First-principles data

compound, symmetry, system, measured, theory, result
Ta2WSiC4, "P3m1, #156", under biaxial strain of +0.8% in the (0001) plane, -, HSE06, lowest optical phonon at the zone centre (negative if imaginary) 59.28 cm⁻¹
NaS (disodium disulfide), "Cmce, #64", -, -, GGA-PBEsol, lowest optical phonon at the zone centre (negative if imaginary) 64.62 cm⁻¹; mean electronic relative permittivity 4.060; long-wavelength refractive index (mean over directions) 2.015
Sr4ZnIn, "P4/mmm, #123", +1.2% [001] uniaxial strain, -, r²SCAN, lowest optical phonon at the zone centre (negative if imaginary) 32.18 cm⁻¹
YPdP, "F-43m, #216", -, -, GGA-PBEsol, lowest optical phonon at the zone centre (negative if imaginary) 180.5 cm⁻¹; birefringence (extraordinary less ordinary index) 0.000
BaLuO6Br, P312, on the lattice of BaLuO6I, -, r2SCAN+D4, lowest optical phonon at the zone centre (negative if imaginary) 70.52 cm⁻¹; mean electronic relative permittivity 3.563; long-wavelength refractive index (mean over directions) 1.888
full-Heusler HfCo2Ga, -, -, -, r²SCAN, lowest optical phonon at the zone centre (negative if imaginary) 189.8 cm⁻¹
ordered InP0.875As0.125, "R3m, #160", -, -, GGA-PBEsol, lowest optical phonon at the zone centre (negative if imaginary) 25.82 cm⁻¹; mean lattice thermal conductivity at 300 K 30.57 W/(m K); lattice thermal conductivity across the c axis at 300 K 32.07 W/(m K); lattice thermal conductivity along the c axis at 300 K 27.58 W/(m K); mean lattice thermal conductivity at 300 K with a single isotope of each element 30.72 W/(m K)
Ba2AuCu, "Amm2, #38", -, -, GGA-PBEsol, lowest optical phonon at the zone centre (negative if imaginary) 62.06 cm⁻¹; electron-phonon coupling constant λ 0.382; electrons' mean free path at 300 K 5.880 nm
Sr4ZnCuO6, "C2/m, #12", -, -, GGA-PBEsol, lowest optical phonon at the zone centre (negative if imaginary) 99.42 cm⁻¹
NaAlAsH, P63mc, at 9 GPa, -, PBEsol+D3(BJ)-ATM, lowest optical phonon at the zone centre (negative if imaginary) 92.31 cm⁻¹; mean electronic relative permittivity 7.253; long-wavelength refractive index (mean over directions) 2.693; birefringence (extraordinary less ordinary index) -0.376
dolomite CaMgC2O6, -, -, "thermal conductivity = 5.51 W/(m K) (dolomite, average over directions), thermal conductivity = 4.7 W/(m K) (dolomite, single crystal, in the basal plane, 298 K), thermal conductivity = 4.3 W/(m K) (dolomite, single crystal, along c, 298 K)", r²SCAN, lowest optical phonon at the zone centre (negative if imaginary) 154.3 cm⁻¹; mean lattice thermal conductivity at 300 K 7.685 W/(m K); lattice thermal conductivity across the c axis at 300 K 8.144 W/(m K); lattice thermal conductivity along the c axis at 300 K 6.767 W/(m K); mean lattice thermal conductivity at 300 K with a single isotope of each element 7.737 W/(m K)
Mg3ZnS3Te, "Pm, #6", -, -, SevenNet-0 (machine-learned potential), lowest optical phonon at the zone centre (negative if imaginary) 57.01 cm⁻¹
Pt3Cu5, R-3m, -, -, GGA-PBEsol, lowest optical phonon at the zone centre (negative if imaginary) 67.76 cm⁻¹; resistivity from phonons at 300 K (in the basal plane) 8.211 μΩ cm; resistivity from phonons at 300 K (along c) 8.066 μΩ cm; electron-phonon coupling constant λ 0.199; electrons' mean free path at 300 K 14.44 nm
Ba4Ge3O10, "I4/mmm, #139", +1.5% [110] uniaxial strain, -, r²SCAN, lowest optical phonon at the zone centre (negative if imaginary) 64.02 cm⁻¹
Sn2NbTe2, "I4/mmm, #139", -, -, r2SCAN+D3(BJ), lowest optical phonon at the zone centre (negative if imaginary) 61.47 cm⁻¹
GaAsO3, "R3m, #160", -, -, LDA, lowest optical phonon at the zone centre (negative if imaginary) 196.9 cm⁻¹; mean electronic relative permittivity 4.210; long-wavelength refractive index (mean over directions) 2.052; birefringence (extraordinary less ordinary index) -0.065
Ta2Te, "P4/nmm, #129", -, -, HSE06+D3(BJ), lowest optical phonon at the zone centre (negative if imaginary) 37.53 cm⁻¹
Ca2MoO5, "C2, #5", at 3 gigapascals, -, HSEsol, lowest optical phonon at the zone centre (negative if imaginary) 165.7 cm⁻¹
RbBrF2, "R-3m, #166", "-2.25% biaxial strain parallel to (0001), zero out-of-plane strain", -, HISS, lowest optical phonon at the zone centre (negative if imaginary) 78.16 cm⁻¹
KBiO2, "C2/c, #15", -, -, r²SCAN, lowest optical phonon at the zone centre (negative if imaginary) 65.71 cm⁻¹; mean lattice thermal conductivity at 300 K 2.339 W/(m K); mean lattice thermal conductivity at 300 K with a single isotope of each element 2.342 W/(m K)
MoPt2-type VNi2, -, "ε = +3% along [001], all other strain components zero", -, r²SCAN, lowest optical phonon at the zone centre (negative if imaginary) 184.9 cm⁻¹
Ni2B, I4/mcm, -1% biaxial strain in the (001) plane, -, HSE06, lowest optical phonon at the zone centre (negative if imaginary) 128.5 cm⁻¹
ordered Hg0.2Zn0.8Te, "I-4m2, #119", shear strain of +1.2% between the [100] and [001] directions, -, HSE06, lowest optical phonon at the zone centre (negative if imaginary) 27.81 cm⁻¹
ordered MgSe0.5Te0.5, "P4/mmm, #123", -, -, GGA-PBEsol, lowest optical phonon at the zone centre (negative if imaginary) 36.63 cm⁻¹
ReMoS3Te, P3m1, -, -, rev-vdW-DF2, lowest optical phonon at the zone centre (negative if imaginary) 20.20 cm⁻¹
MgAuF4, P21/c, -, -, r²SCAN, lowest optical phonon at the zone centre (negative if imaginary) -135.7 cm⁻¹
CaF2-type nickel disilicide, -, under biaxial strain of +2.25% in the (110) plane, -, LDA, lowest optical phonon at the zone centre (negative if imaginary) 284.6 cm⁻¹
NiSn, "P6_3/mmc, #194", -, -, GGA-PBEsol, lowest optical phonon at the zone centre (negative if imaginary) 138.4 cm⁻¹; resistivity from phonons at 300 K (in the basal plane) 4.944 μΩ cm; resistivity from phonons at 300 K (along c) 11.56 μΩ cm; electron-phonon coupling constant λ 0.268; electrons' mean free path at 300 K 14.86 nm
SeTe2, "P1, #1", under biaxial strain of -0.5% in the (001) plane, -, HSE06+D3, lowest optical phonon at the zone centre (negative if imaginary) 44.05 cm⁻¹
ScRhAu2, "I4/mmm, #139", -, -, GGA-PBEsol, lowest optical phonon at the zone centre (negative if imaginary) 88.77 cm⁻¹; resistivity from phonons at 300 K (in the basal plane) 20.67 μΩ cm; resistivity from phonons at 300 K (along c) 8.251 μΩ cm; electron-phonon coupling constant λ 0.133; electrons' mean free path at 300 K 19.11 nm
PtRh3, "Cmmm, #65", -, -, LDA, lowest optical phonon at the zone centre (negative if imaginary) 123.2 cm⁻¹
Pb2Si5C, "Cmm2, #35", -, -, PET-OMat-S (machine-learned potential), lowest optical phonon at the zone centre (negative if imaginary) 30.36 cm⁻¹